Computed values

Q: What does r2SCAN+rVV10 give for the reaction OH* + ethanedithiol → C2H5S2* + H2O (ethanedithiol = 1,2-ethanedithiol) on amorphous Al$_{2}$O$_{3}$ with 7.2 OH/nm² (1.11 nm² supercell) (remark: one patch of a glass that a learned potential made; the slab has a lower form)?
A: The d$_{TS}$(H–O) of the bond formed in the reaction is 1.05 angstrom, the d$_{TS}$(Al–S) of the bond formed in the reaction is 2.90 angstrom, the d$_{TS}$(S–H) of the bond cleaved in the reaction is 1.90 angstrom, the d$_{TS}$(Al–O) of the bond cleaved in the reaction is 1.88 angstrom, the lower bound on the imaginary frequency of the transition state is 150 1/cm and the zero-point energy of the transition state less that of the separated reactants is 0.10 eV.

Q: What does r2SCAN+rVV10 give for the reaction OH* + ethanedithiol → C2H5S2* + H2O (ethanedithiol = 1,2-ethanedithiol) on SiOCH, modeled as methylated amorphous SiO$_{2}$ with 2.8 Si-CH$_{3}$ and 1.4 OH per nm² (1.45 nm² supercell) (remark: one patch of a glass that a learned potential made; the slab may have a lower form)?
A: The d$_{TS}$(H–O) of the bond formed in the reaction is 1.13 angstrom, the d$_{TS}$(Si–S) of the bond formed in the reaction is 2.45 angstrom, the d$_{TS}$(S–H) of the bond cleaved in the reaction is 1.76 angstrom, the d$_{TS}$(Si–O) of the bond cleaved in the reaction is 1.77 angstrom, the lower bound on the imaginary frequency of the transition state is 764 1/cm and the zero-point energy of the transition state less that of the separated reactants is -0.03 eV.

Task: estimate the r2SCAN+rVV10 result for the reaction OH* + H2 → H* + H2O on Ru(0001) surface covered by disordered RuO$_{2}$ with 3.8 OH/nm² (Ru native-oxide model) (1.57 nm² supercell) (remark: one patch of a glass that a learned potential made).
Answer: d$_{TS}$(H–O) of the bond formed in the reaction 1.56 angstrom, d$_{TS}$(Ru–H) of the bond formed in the reaction 1.87 angstrom, H-H separation in the transition state, bond broken in the reaction 0.86 angstrom, d$_{TS}$(Ru–O) of the bond cleaved in the reaction 1.99 angstrom, lower bound on the imaginary frequency of the transition state 588 1/cm and zero-point energy of the transition state less that of the separated reactants 0.14 eV

Q: What does r2SCAN+rVV10 give for the reaction OH* + CF3COOH → O2CCF3* + H2O (surface group's replacement) on hydroxylated monoclinic ZrO$_{2}$($\bar{1}$11) with 4.5×10¹⁴ cm⁻² bridging OH groups (1.33 nm² surface cell) (remark: the saddle covers only a later part of the step)?
A: The transition-state interatomic distance of the H–O bond made in the reaction is 0.97 angstrom, the transition-state interatomic distance of the Zr–O bond made in the reaction is 2.47 angstrom, the d(O–H) at the TS (bond cleaved) is 2.09 angstrom, the R(Zr-O) in the transition-state geometry, shorter of the two bonds broken is 2.59 angstrom, the R(Zr-O) in the transition-state geometry, longer of the two bonds broken is 2.84 angstrom and the lower bound on the imaginary frequency of the transition state is 64 1/cm.

Task: estimate the r2SCAN+rVV10 result for the reaction C2H5* → C2H4 + H* at a full inhibitor layer of iodoethane (bound by EtI → C2H5* + I*; 1.7 per nm²) on amorphous HfO$_{2}$ with 6.7 OH/nm² (1.19 nm² supercell) (remark: one patch of a glass that a learned potential made).
Answer: d$_{TS}$(H–O) of the bond formed in the reaction 1.34 angstrom, d$_{TS}$(O–C) of the bond cleaved in the reaction 2.17 angstrom, d$_{TS}$(C–H) of the bond cleaved in the reaction 1.29 angstrom, lower bound on the imaginary frequency of the transition state 810 1/cm and ZPE correction to the barrier -0.13 eV

Task: estimate the r2SCAN+rVV10 result for the reaction C3H9OSi* + H2O → C3H10OSi + OH* at a full inhibitor layer of (dimethylamino)trimethylsilane (bound by SiMe3(NMe2) + H* → SiC3H9* + C2H7N; 2.7 per nm²) on amorphous MoO3 with 4.1 OH per nm² (a model of molybdenum's native oxide) (1.46 nm² cell) (remark: one patch of a glass that a learned potential made).
Answer: d$_{TS}$(H–O) of the bond formed in the reaction 1.28 angstrom, d$_{TS}$(O–Mo) of the bond formed in the reaction 2.19 angstrom, d$_{TS}$(O–H) of the bond cleaved in the reaction 1.14 angstrom, O-Mo interatomic distance at the TS geometry (shorter of two bonds broken in the reaction) 2.22 angstrom, longer of the two scissile O–Mo bond lengths in the TS geometry 3.19 angstrom and lower bound on the imaginary frequency of the transition state 299 1/cm

Task: estimate the r2SCAN+rVV10 result for the reaction Ru(dmbd)(CO)3 → C9H9O3Ru* + H* (by C-H scission; Ru(dmbd)(CO)3 = tricarbonyl(2,3-dimethylbutadiene)ruthenium) on wurtzite CoO(0001) with 5.7 bridging OH per nm² (a model of cobalt's native oxide) (1.40 nm² cell).
Answer: d$_{TS}$(H–O) of the bond formed in the reaction 1.25 angstrom, d$_{TS}$(C–Co) of the bond formed in the reaction 2.26 angstrom, d$_{TS}$(C–H) of the bond cleaved in the reaction 1.40 angstrom and lower bound on the imaginary frequency of the transition state 1168 1/cm

Q: What does r2SCAN+rVV10 give for the reaction OH* + EtSH → SEt* + H2O (surface group's replacement) on hydroxylated bixbyite In$_{2}$O$_{3}$(111), OH_br density = 3.4 nm⁻² (br = bridging) (1.78 nm² surface cell) (remark: the saddle covers only a later part of the step)?
A: The transition-state interatomic distance of the H–O bond made in the reaction is 0.97 angstrom, the transition-state interatomic distance of the In–S bond made in the reaction is 3.39 angstrom, the d(S–H) at the TS (bond cleaved) is 2.55 angstrom, the R(In-O) in the transition-state geometry, shorter of the two bonds broken is 2.45 angstrom, the R(In-O) in the transition-state geometry, longer of the two bonds broken is 4.75 angstrom and the lower bound on the imaginary frequency of the transition state is 55 1/cm.